Calculated properties

Calculations on ZrSi2C3 in Imm2 (on the lattice of TiSi2C3) with GGA-PBEsol yield a lowest optical phonon at the zone centre (negative if imaginary) of 154.8 cm⁻¹.
Calculations on tetragonal KNbO3 in P4mm, No. 99 (+2% uniaxial strain along [001]) with r²SCAN yield a lowest optical phonon at the zone centre (negative if imaginary) of -67.40 cm⁻¹, a mean electronic relative permittivity of 4.898, a long-wavelength refractive index (mean over directions) of 2.213 and a birefringence (extraordinary less ordinary index) of -0.257. Experiment gives unstrained KNbO3 (Amm2) an electronic permittivity of 4.5 (single crystal, at 1060 nm, square of refractive index at 1.06 um), a refractive index of 2.3 and a size of the birefringence of 0.1478 (single crystal).
With r²SCAN, we obtain for Ca2CuO2F2 in I4/mmm a lowest optical phonon at the zone centre (negative if imaginary) of -110.5 cm⁻¹.
Calculations on tetragonal BeCuAgGeS4 in I-4, No. 82 (on the lattice of BeCuAgGeSe4) with r²SCAN yield a lowest optical phonon at the zone centre (negative if imaginary) of 55.76 cm⁻¹.
Calculations on trigonal IrSF in P3m1, No. 156 (at 2 GPa) with PBEsol+D3(BJ)-ATM+SOC yield a lowest optical phonon at the zone centre (negative if imaginary) of 245.2 cm⁻¹.
Calculations on tetragonal YCu4Zn2 in I4/mmm, No. 139 (+1.5% biaxial strain in the (001) plane) with SevenNet-0 (machine-learned potential) yield a lowest optical phonon at the zone centre (negative if imaginary) of 85.64 cm⁻¹.
Calculations on tetragonal SnGeSi4 in I-4m2, No. 119 with PET-OMAD-S (machine-learned potential) yield a lowest optical phonon at the zone centre (negative if imaginary) of 70.61 cm⁻¹, a mean lattice thermal conductivity at 300 K of 27.80 W/(m K), a lattice thermal conductivity across the c axis at 300 K of 32.05 W/(m K), a lattice thermal conductivity along the c axis at 300 K of 19.29 W/(m K) and a mean lattice thermal conductivity at 300 K with a single isotope of each element of 30.51 W/(m K).
With GGA-PBEsol, we obtain for tetragonal CaNiAlSi2 in I-4m2, No. 119 a lowest optical phonon at the zone centre (negative if imaginary) of 115.9 cm⁻¹.
Calculations on tetragonal TaW2Mo2 in I4/mmm, No. 139 with EAM (force field) yield a lowest optical phonon at the zone centre (negative if imaginary) of 106.6 cm⁻¹.
With GGA-PBEsol, we obtain for cubic LiHfIrSn in F-43m, No. 216 a lowest optical phonon at the zone centre (negative if imaginary) of 150.2 cm⁻¹, a mean electronic relative permittivity of 16.02, a long-wavelength refractive index (mean over directions) of 4.003 and a birefringence (extraordinary less ordinary index) of 0.000.
Calculations on trigonal NaLiBe2Bi2 in P-3m1, No. 164 with AM05 yield a lowest optical phonon at the zone centre (negative if imaginary) of 23.07 cm⁻¹.
With PET-MAD-S 1.6 (machine-learned potential), we obtain for SrCa3Zn2 in P4mm a lowest optical phonon at the zone centre (negative if imaginary) of 46.49 cm⁻¹.
Calculations on NiAs-type AlAs (+1% uniaxial strain along [0001]) with r²SCAN yield a lowest optical phonon at the zone centre (negative if imaginary) of 159.7 cm⁻¹.
Calculations on anhydrite (CaSO4) with GGA-PBEsol yield a lowest optical phonon at the zone centre (negative if imaginary) of 59.88 cm⁻¹, a mean lattice thermal conductivity at 300 K of 4.907 W/(m K) and a mean lattice thermal conductivity at 300 K with a single isotope of each element of 4.949 W/(m K). When it is measured, the thermal conductivity is 4.76 W/(m K) (anhydrite, polycrystal, 298 K).
Calculations on orthorhombic HfZrPt2Ga4 in Amm2, No. 38 (at 16 GPa) with GGA-PBEsol yield a lowest optical phonon at the zone centre (negative if imaginary) of 88.52 cm⁻¹.
Calculations on SrCaTe6 in P-4 with PET-OMat-S (machine-learned potential) yield a lowest optical phonon at the zone centre (negative if imaginary) of 18.22 cm⁻¹.